compound  system  method  result
gaseous Ti(NHMe)4  -  PBE0-D3(BJ)  permanent dipole moment 0.37 D; HOMO eigenvalue -6.12 eV; calculated ΔE_HOMO-LUMO 5.61 eV; ZPVE 562.1 kJ/mol; standard molar entropy at 298 K 524 J/(mol K); harmonic ν̃ of the most intense IR band 2991 cm-1
gaseous Nb(NtBu)F3  name: (tert-butylimido)trifluoroniobium  ωB97M-V without VV10//ωB97X-D3(BJ)  permanent dipole moment 2.30 D
gaseous CH2FCHF  name: 1,2-difluoroethyl radical  ωB97M-V without VV10//ωB97X-D3(BJ)  permanent dipole moment 2.00 D
an isolated pair of neutral As and Xe atoms  lowest electronic state found, positive if the Xe end is positive  scalar-relativistic r2SCAN  dipole moment function μ(R) at R = 0.3 Å -1.76 D; dipole moment function μ(R) at R = 0.35 Å 0.70 D; dipole moment function μ(R) at R = 0.4 Å -0.85 D; dipole moment function μ(R) at R = 0.45 Å -1.90 D; dipole moment function μ(R) at R = 0.5 Å -2.79 D; dipole moment function μ(R) at R = 0.6 Å 0.94 D